Calculated properties

Within PBEsol, P replacing As (P_As) (site 1 of 5) in Ga3Al2As5 (space group R3m, no. 160) (1 out of 20) is found to have an energy of substitution of -0.16 eV.

The neutral S self-interstitial (S_i) in TaWSSe3 (space group P3m1, no. 156) (24-site supercell, all Δμ = 0 relative to the elemental phases) was studied in r2SCAN (remark: doubtful: it includes the strain energy of another functional's geometry), where its ΔE_f equals 1.89 eV.

A two-dimensional crystal of InSe (indium monoselenide) (space group R3m, no. 160) (thickness of 2 layers) was studied in HSE06+D3(BJ), where its ionisation energy equals 6.06 eV.

VMnP (100) (space group P4/nmm, no. 129) (slab thickness = 6.9 Å) was studied in PET-OMat-S (machine-learned potential), where its surface energy equals 2.10 J/m2.

AlNb2 (11-20) (space group P63/mmc, no. 194) (slab thickness = 4.6 Å) was studied in PBE, where its DOS within ~0.2 eV of E_F equals 0.947 states/eV per atom.

A (110) thin film of AlAs (aluminum arsenide) (~12 Å thick) was studied in LDA, where its electron affinity χ equals 4.54 eV.

A neutral Zr vacancy in Mg2ZrO4 (space group Imma) (28-atom cell) was studied in PBEsol, where its calculated maximum gap around the Fermi energy equals 3.203 eV and its calculated energy gap between occupied and unoccupied states equals 0.000 eV.

Within PBEsol, TaNbO5 (space group P-1, no. 2) is found to have a calculated density of 7.003 g/cm3, a mean nearest-neighbour distance of 1.878 Å, a unit-cell edge length a of 4.877 Å, a b-axis lattice constant of 5.535 Å, a c of 6.846 Å and a Nb–neighbour distance averaged over the 6 closest atoms of 2.004 Å.

Within RPBE, ZrGa2-type TiAl2 (010) (slab thickness = 18.1 Å) (remark: doubtful: it includes the strain energy of another functional's geometry) is found to have a surface energy of 1.52 J/m2.

Within PET-OMat-S+D3(BJ) (machine-learned potential), Al3InP2AsSb (space group Pm, no. 6) is found to have a shear modulus (VRH average) of 34.27 GPa, a Hill Young's modulus E_H of 87.81 GPa, a largest normal-mode wavenumber at the simulation cell's Brillouin-zone center of 425.1 cm⁻¹, an energy of mixing ΔE_mix (reference states: In4P2AsSb and Al4P2AsSb, both in space group Pm) of 8.892 meV/atom, a ν_H of 0.281 and a Vickers hardness (empirical model) of 5.174 GPa.

TlInBi2 (space group Pmma, no. 51) was studied in revPBE (remark: doubtful), where its DOS within ~0.2 eV of E_F equals 0.422 states/eV per atom.

A two-dimensional crystal of Ga2TeSe (space group P3m1, no. 156) (thickness of 2 layers) was studied in PBE+D3(BJ), where its electron affinity χ equals 3.93 eV.

Hf8C5 (space group R-3m, no. 166) was studied in r2SCAN, where its DOS within ~0.4 eV of E_F equals 0.371 states/eV per atom.

Within SevenNet-l3i5 (machine-learned potential), a neutral N vacancy defect (Vac_N) (site 2 of 2) in β-silicon nitride (space group P63/m, no. 176) (nitrogen-rich, 28 atoms/cell) is found to have a ΔE_f of 5.10 eV.

Within LDA, rhombohedral germanium telluride (11-20) (slab thickness = 16.6 Å) (remark: doubtful: it includes the strain energy of another functional's geometry) is found to have a surface energy of 0.43 J/m2.

Within HSE06@PBE, GaAlSb2 (100) (space group P-4m2, no. 115) (slab thickness = 19.6 Å) is found to have a calculated E_gap of 1.14 eV.

A neutral Cu interstitial in HfGeZrTiO8 (space group C2) (24-atom cell, from the pure elements) was studied in AM05 (remark: doubtful: it includes the strain energy of another functional's geometry), where its ΔE_f equals 4.88 eV.

Within PBEsol, MgCdSi2As4 (space group I-4, no. 82) is found to have a bulk modulus K of 65 GPa.

N replacing O (N_O) (next to 3 In and 1 Mg) in InGaMgO4 (space group R3m, no. 160) (with 6.25% nitrogen) was studied in PBE+rVV10L, where its calculated maximum gap around the Fermi energy equals 1.312 eV and its calculated energy gap between occupied and unoccupied states equals 0.000 eV.

Sb replacing Nb (Sb_Nb) in WNbO4 (space group P-6m2, no. 187) (1 out of 4) was studied in PBE+D3(BJ), where its unit-cell edge length a equals 2.895 Å, its c equals 9.928 Å, its average of the 6 shortest interatomic distances from the doping site equals 2.082 Å and its atomic volume change ΔΩ/Ω_0 equals 0.926 %.

Zn4SnGeSi2N8 (space group P1, no. 1) was studied in PBEsol, where its hole eff. mass (directional harmonic avg.) equals 0.639 m_e and its energy of mixing ΔE_mix (reference states: Zn2GeSiN4 and Zn2SnSiN4, both in space group Pc) equals 0.738 meV/atom.

Within PBEsol+D3, Ge4SnSiN8 (space group P1, no. 1) (remark: doubtful: it includes the strain energy of another functional's geometry) is found to have an energy of mixing ΔE_mix (reference states: Ge2SiN4 and Ge2SnN4, both in space group Cc) of 5.586 meV/atom.

Within revPBE, rock-salt lutetium bismuthide (001) (slab thickness = 9.3 Å) (remark: doubtful: it includes the strain energy of another functional's geometry) is found to have a surface energy of 0.46 J/m2.

Within rev-vdW-DF2, a two-dimensional crystal of Ge2SSe (space group Pmc21, no. 26) (thickness 1 layer) is found to have a mean nearest-neighbour distance of 2.468 Å, a thickness between the outermost atoms of 2.503 Å, a unit-cell edge length a of 3.830 Å and a b-axis lattice constant of 4.288 Å.

Within HSE06@PBE, rutile-type silica (100) (slab thickness = 8.5 Å) is found to have an electron affinity χ of 3.52 eV. Experiment gives SiO2 (phase not stated) an electron affinity of 0.9 eV.

Within vdW-DF2, L10 NiZn (110) (slab thickness = 9.6 Å) is found to have a DOS within ~0.2 eV of E_F of 0.434 states/eV per atom.

MnSb (manganese antimonide) (space group P63/mmc, no. 194) was studied in PBEsol, where its unit-cell edge length a equals 3.991 Å, its c equals 5.447 Å, its calculated density equals 7.811 g/cm3, its mean nearest-neighbour distance equals 2.676 Å and its shortest interatomic distance equals 2.676 Å. Experiment gives it a = 4.128, c = 5.796 Å (NiAs type) and a density of 6.9 g/cm³.

A neutral Si vacancy (site 1 of 2) in Pd2Si (space group P31m) (27-atom cell, Pd-rich) was studied in PBE, where its ΔE_f equals 0.29 eV.

Within SevenNet-0+D3(BJ) (machine-learned potential), Ga replacing Sn (Ga_Sn) (site 2 of 2) in HgZn2Sn3P6 (space group P-4m2, no. 115) (1 out of 6) is found to have an energy of substitution of -0.07 eV.

α-calcium fluoride (111) (slab thickness = 15.7 Å) was studied in PBEsol, where its surface energy equals 0.42 J/m2. When the (111) surface of CaF2 (Fm-3m) is measured, the surface energy is 0.45 J/m² (single crystal, (111) face, low temperature, cleavage).

Ni2Cu3 (001) (space group C2/m, no. 12) (slab thickness = 8.0 Å) was studied in PBE, where its E_vac − E_F equals 4.46 eV.

CoH (space group Fm-3m) was studied in PBEsol, where its V/N equals 6.1 Å³/atom.